{"compound": "monoclinic CsRbPdSe2", "space_group": "C2/m, no. 12", "system": "C2/m ordered phase, 36% dissimilar pairs", "method": "DFT-PBEsol", "ΔE relative to the C2/m ordered structure (71% unlike pairs) [meV per atom]": -3.079}